Computed values

| crystal | symmetry | case | method | remark | result |
|---|---|---|---|---|---|
| trigonal HfZrS<sub>3</sub>Se | P3m1, trigonal | neutral S monovacancy (site 1 of 3), 24-atom cell | r²SCAN+D3(BJ) | doubtful: the moment doesn't fit the electron count, so bands are partly filled on this k-mesh | net spin moment of the cell 1.597 μB; largest spin moment on one atom 0.241 μB |
| GaAlP2 | R3m | neutral Ga vacancy, 28-atom cell | GGA-PBEsol | doubtful: the moment doesn't fit the electron count, so bands are partly filled on this k-mesh | net spin moment of the cell 1.15 μB; largest spin moment on one atom 0.169 μB |
| orthorhombic aluminum chloride oxide | Pmmn, orthorhombic | P replacing O, 1 in 8 | r²SCAN+D4 | - | net spin moment of the cell 1 μB; largest spin moment on one atom 0.318 μB |
| CaMgF4 | I41md | Au substituting for Ca, 1 in 4 | GGA-PBE | - | net spin moment of the cell 1 μB; largest spin moment on one atom 0.638 μB |
| trigonal AlGaN<sub>2</sub> | P3m1, trigonal | neutral H at an interstitial site, 36-atom cell | PBE+D3(BJ) | doubtful | net spin moment of the cell 0.926 μB |
| InGaSe<sub>2</sub> | - | Pb replacing In in a sheet, 1 in 9 | r²SCAN+rVV10 | doubtful | net spin moment of the cell 1 μB |
| trigonal In<sub>3</sub>Ga<sub>2</sub>AlAs<sub>6</sub> | P3m1, trigonal | neutral In monovacancy (site 3 of 3), 36-atom cell | GGA-PBE | doubtful | net spin moment of the cell 0.000 μB; largest spin moment on one atom 0.000 μB |
| tetragonal MgCd<sub>2</sub>ZnSe<sub>4</sub> | I-4, tetragonal | neutral Cd monovacancy (site 2 of 2), 32-atom cell | GGA-PBE | doubtful: the moment doesn't fit the electron count, so bands are partly filled on this k-mesh | net spin moment of the cell 1.203 μB; largest spin moment on one atom 0.183 μB |
| AlB5N3P3 | Cm | neutral N vacancy (site 2 of 3), 36-atom cell | PBE+D3(BJ) | doubtful: the moment doesn't fit the electron count, so bands are partly filled on this k-mesh | net spin moment of the cell 0.851 μB; largest spin moment on one atom 0.081 μB |
| monoclinic Cu<sub>2</sub>GaAlO<sub>4</sub> | P2/m, monoclinic | neutral native O interstitial, 32-atom cell | GGA-PBE | - | net spin moment of the cell 2 μB; largest spin moment on one atom 0.420 μB |
| rhombohedral scandium orthoaluminate | R3c, rhombohedral | neutral H at an interstitial site, 70-atom cell | GGA-PBEsol | - | net spin moment of the cell 0.995 μB; largest spin moment on one atom 0.065 μB |
| orthorhombic FePI | Pmn2<sub>1</sub>, orthorhombic | neutral Fe-on-P antisite, 24-atom cell | GGA-PBEsol | doubtful | net spin moment of the cell 3.001 μB |
| M-yttrium orthotantalate | C2/c, monoclinic | Mg replacing Y, 1 in 4 | r²SCAN+rVV10 | - | net spin moment of the cell 1 μB; largest spin moment on one atom 0.161 μB |
| 3R-AgNiO2 | R-3m | Ge substituting for Ni, 25% Ge | HSE | - | net spin moment of the cell 4 μB; largest spin moment on one atom 1.343 μB |
| In3AlN4 | P3m1 | Zn substituting for Al, 1 in 4 | GGA-PBE | doubtful | net spin moment of the cell 0.132 μB; largest spin moment on one atom 0.019 μB |
| trigonal Hf<sub>2</sub>ZrSe<sub>6</sub> | P-3m1, trigonal | P replacing Se (site 1 of 3), 1 in 24 | GGA-PBEsol | doubtful | net spin moment of the cell 0.277 μB; largest spin moment on one atom 0.050 μB |
| SrCa3F8 | Pm-3m | O substituting for F, 12.5% O | vdW-DF-cx | - | net spin moment of the cell 1 μB; largest spin moment on one atom 0.697 μB |
| rhombohedral chromic fluoride | R-3c, rhombohedral | neutral F monovacancy, 32-atom cell | GGA-PBEsol | - | net spin moment of the cell 25 μB; largest spin moment on one atom 2.604 μB |
| monoclinic GeSi<sub>5</sub> | P2/m, monoclinic | N replacing Ge, 1 in 4 | GGA-PBEsol | doubtful | net spin moment of the cell 0.102 μB; largest spin moment on one atom 0.024 μB |
| monoclinic LiGeTaO<sub>5</sub> | C2/c, monoclinic | Ga replacing Ge, 1 in 4 | GGA-PBEsol | - | net spin moment of the cell 1 μB; largest spin moment on one atom 0.179 μB |
| rhombohedral sodium thiochromite | R-3m, rhombohedral | P replacing S, under -3% of biaxial strain in the (0001) plane, 1 in 14 | GGA-PBEsol | - | net spin moment of the cell 20 μB; largest spin moment on one atom 2.601 μB |
| triclinic silicon(IV) oxide | P1, triclinic | As replacing O (site 3 of 8), 1 in 16 | WC | - | net spin moment of the cell 1 μB; largest spin moment on one atom 0.324 μB |
| cubic Mg<sub>3</sub>CdO<sub>4</sub> | Pm-3m, cubic | neutral Mg monovacancy, 32-atom cell | PBE+D3(BJ) | - | net spin moment of the cell 0.065 μB; largest spin moment on one atom 0.005 μB |
| Mg3S2Se | P-3m1 | P substituting for Se, 1 in 4 | r²SCAN | doubtful: the moment doesn't fit the electron count, so bands are partly filled on this k-mesh | net spin moment of the cell 0.778 μB; largest spin moment on one atom 0.236 μB |
| trigonal In<sub>2</sub>AlP<sub>2</sub>As | P3m1, trigonal | Si replacing As, 1 in 4 | GGA-PBEsol | doubtful: the moment doesn't fit the electron count, so bands are partly filled on this k-mesh | net spin moment of the cell 0.554 μB; largest spin moment on one atom 0.073 μB |
| beta-trisilicon tetranitride | - | neutral N monovacancy (site 2 of 2), 28-atom cell | PW91 | - | net spin moment of the cell 1 μB; largest spin moment on one atom 0.203 μB |
| trigonal Hf<sub>2</sub>ZrS<sub>2</sub>Se<sub>4</sub> | P3m1, trigonal | Cl replacing S (next to 3 Hf), 12.5% Cl | LDA | doubtful | net spin moment of the cell 0.001 μB; largest spin moment on one atom 0.000 μB |
| Sn3GeO8 | Immm | neutral Sn vacancy (site 1 of 2), 24-atom cell | r²SCAN | - | net spin moment of the cell 4 μB; largest spin moment on one atom 0.548 μB |
| orthorhombic Sr<sub>2</sub>CrO<sub>4</sub>Cl | Pbcm, orthorhombic | Se replacing Cl, 1 in 4 | r²SCAN | - | net spin moment of the cell 3 μB; largest spin moment on one atom 0.643 μB |
| tetragonal scheelite BiVO4 | I41/a | neutral V vacancy, 24-atom cell | r²SCAN | - | net spin moment of the cell 1 μB; largest spin moment on one atom 0.172 μB |
| WMoSe3Te | P3m1 | neutral Mo vacancy (next to 3 Se and 3 Te), 36-atom cell | vdW-DF | doubtful | net spin moment of the cell 0.092 μB |
| InAl5N6 | P3m1 | Ge substituting for Al (site 1 of 5), 6.67% Ge | r²SCAN | doubtful | net spin moment of the cell 0.124 μB; largest spin moment on one atom 0.009 μB |